Calculated properties

formula & symmetry & system & measured & method & remark & result \\
\hline
Zr$_{2}$Co$_{2}$In & P4/mbm, #127 & substitutional sodium impurity at the zirconium site (NaZr), Na doping level: 12.5% & - & PBE & - & lattice constant a 7.134 Å; lattice constant c 3.386 Å; mean distance from the doped site to its 6 nearest neighbours 2.824 Å; change in volume per atom 0.761 % \\
NbAl & Cmmm & - & - & PBEsol & - & energy of formation -0.3 eV per atom \\
NbTi3Si2Ge2 & Pmmm & Al substituting for Ge, 25% Al & - & LDA & - & density of states within about 0.4 eV of the Fermi level 0.641 states/eV per atom \\
Y2AlSi2 & C2/m & neutral Y vacancy, under +1.5% of biaxial strain in the (001) plane, 35-atom cell, from the pure elements & - & MACE-MPA-0 (machine-learned potential) & - & defect formation energy 3.2 eV \\
BaSrPt$_{2}$Sb$_{6}$ & Amm2, #38 & - & - & MACE-MPA-0 (machine-learned potential) & - & volume 28 Å³ per atom \\
NbMoN$_{2}$ & P$\bar{6}$m2, #187 & (11$\bar{2}$0) surface plane, 8.7 Å slab & - & PBEsol & - & density of states within about 0.2 eV of the Fermi level 0.413 states/eV per atom \\
SnPbSi3Ge5 & Cm & - & - & rSCAN & doubtful: it includes the strain energy of another functional's geometry & energy of mixing from Sn2Si3Ge5 and Pb2Si3Ge5 in the Cm structure 1.515 meV/atom \\
chalcopyrite ZnGeP2 & I-42d & (110) surface, 3.8 Å film & bulk ZnGeP2 (chalcopyrite, I-42d): band gap = 2.2 eV (298 K) & PBE0@PBE & - & calculated band gap 2.7 eV \\
zinc-blende InBi & - & (110) surface plane, 9.5 Å slab & - & LDA & - & calculated smallest direct gap 0.294 eV \\
HfZrO$_{4}$ & P$\bar{4}$2$_{1}$m, #113 & neutral hafnium monovacancy (VHf), 24-atom supercell & - & PBE & doubtful: the moment doesn't fit the electron count, so bands are partly filled on this k-mesh & net spin moment of the cell 0.703 μB; largest spin moment on one atom 0.305 μB \\
ZrTiGe$_{2}$ & P$\bar{6}$m2, #187 & (11$\bar{2}$0) surface plane, 5.9 Å slab & - & PBEsol & doubtful: it includes the strain energy of another functional's geometry & surface energy 1.9 J/m² \\
Ga2PAs & - & (100) film, about 8 Å thick ({11-20} on the underlying hexagonal axes), with N for the outermost As & - & PBE & - & mean distance to the nearest neighbour 2.149 Å; height between the outermost atoms 6.021 Å; distance from a replaced site to the nearest atom of the rest of the film 1.884 Å \\
rock-salt HgTe & Fm$\bar{3}$m, #225 & - & HgTe (coloradoite, F-43m): density = 8.09 g/cm³ (given as specific gravity of mineral) & LDA & - & lattice constant a 5.958 Å; density 10.31 g/cm³; mean distance to the nearest neighbour 2.979 Å; mean distance from Hg to its 6 nearest neighbours 2.979 Å \\
AlBNAs & Cm, #8 & - & - & PBEsol & - & volume 17 Å³ per atom \\
cubic ReO$_{3}$ & - & substitutional vanadium impurity at the rhenium site, 1 in every 8 substituted & - & PBEsol & - & density of states within about 0.4 eV of the Fermi level 0.226 states/eV per atom \\
AuAg3 & R-3m & (11-20) surface, 5.9 Å film & - & PBE & doubtful: the k-mesh, or the interpolation on it, may be too coarse & density of states within about 0.2 eV of the Fermi level 0.427 states/eV per atom \\
AlN & Fm-3m & (110) surface, 10.0 Å film & AlN (P63mc): electron affinity = 1.9 eV & BLYP & - & electron affinity 3.1 eV \\
VCoSi & F-43m & - & - & LDA & - & shear modulus (Hill average) 117.0 GPa; Young's modulus (Hill average) 298.4 GPa; elastic constant C11 368.1 GPa; elastic constant C12 148.1 GPa \\
Si$_{3}$Ge$_{2}$Sn & P3m1, #156 & neutral silicon monovacancy (VSi) (next to 1 Si and 3 Sn), vs. pure elements, 24 atoms/cell & - & optB86b-vdW & doubtful: it includes the strain energy of another functional's geometry & defect formation energy 0.8 eV \\
YSc$_{5}$N$_{6}$ & P$\bar{3}$m1, #164 & substitutional oxygen impurity at the nitrogen site (ON) (site 3 of 3), O doping level: 16.7% & - & LDA & - & density of states within about 0.4 eV of the Fermi level 0.149 states/eV per atom \\
GeSiO$_{4}$ & P2$_{1}$, #4 & (100) surface plane, 4.4 Å slab & - & RPBE & doubtful: it includes the strain energy of another functional's geometry & surface energy 0.4 J/m² \\
α-Bi$_{2}$O$_{3}$ & P2$_{1}$/c, #14 & (010) surface plane, 12.1 Å slab & bulk Bi2O3 (α, monoclinic, P21/c): band gap = 2.8 eV & rSCAN & - & calculated band gap 2.5 eV \\
PtCuAl$_{4}$ & I422, #97 & neutral copper monovacancy (VCu), 24-atom supercell & - & PBEsol & - & density of states within about 0.4 eV of the Fermi level 0.402 states/eV per atom \\
delta-GaSe & P63mc & sheet, 4 layers & GaSe (phase not stated): electron affinity = 3.35 eV & PBE+D3 & doubtful & electron affinity 4.0 eV \\
Si2CGe & P-4m2 & (100) surface, 5.2 Å film & - & r2SCAN & doubtful: it includes the strain energy of another functional's geometry & surface energy 1.3 J/m² \\
TaW & Cmmm & - & - & EAM (force field) & - & volume 17 Å³ per atom \\
Ge2BiSb3Te4Se4 & Cm & - & - & PBEsol & - & mean distance from Te to its 2 nearest neighbours 2.839 Å; mean distance from Se to its 2 nearest neighbours 2.796 Å \\
CdI2-type IrTe$_{2}$ & - & - & - & LDA+SOC & - & density of states within about 0.2 eV of the Fermi level 0.580 states/eV per atom; mean Fermi velocity 4.920 10⁵ m/s \\
MoN & P63/mmc & - & - & LAK & - & density of states within about 0.4 eV of the Fermi level 0.399 states/eV per atom \\
Co$_{2}$ZnSn & P4/mmm, #123 & (110) surface plane, 6.4 Å slab & - & PBEsol & - & mean distance to the nearest neighbour 2.489 Å; distance between the film's outermost nuclei 4.831 Å; shortest distance between two atoms 2.408 Å \\
PtCoOSe & R3m & (11-20) surface, 4.7 Å film & - & SevenNet-l3i5 (machine-learned potential) & - & surface energy 0.3 J/m² \\
TiVSi$_{4}$ & Amm2, #38 & (010) surface plane, 8.7 Å slab & - & PBE & - & density of states within about 0.2 eV of the Fermi level 0.590 states/eV per atom \\